At the DFT-r2SCAN level, Ga-site P in the core of the 30° Ga-core Shockley partial in cubic GaAs (gallium arsenide) (F-43m) (Burgers vector 1/6⟨112⟩, line along ⟨110⟩, glide plane (111), core structure: glide set, with its core atoms paired along the line, one defect per 16.0 Å of line) shows a distance between phosphorus and its closest atom in the bulk, charge +2 of 2.39 Å and a net charge on the phosphorus atom from Löwdin population analysis, for the bulk defect with total charge +2 of 0.32 e.
At the DFT-r2SCAN level, P_C at the C core of the basal-plane 90° Shockley partial dislocation in hexagonal SiC (silicon carbide) (P63mc) (4H polytype, Burgers vector 1/3⟨1-100⟩, line along ⟨11-20⟩, glide plane (0001), core structure: glide set, with the single-period reconstruction, one defect per 12.3 Å of line) shows a distance between P and its closest neighboring atom at the core, charge +1 of 1.85 Å, a Loewdin partial charge of the phosphorus atom at the dislocation core, for overall defect charge +1 of 0.19 e, a distance of the lowest-energy site from the dislocation core centre, charge state +1 of 0.7 Å and a ΔV/V (Voronoi) of its most favorable site in the clean core (q = +1) of -6.0 %.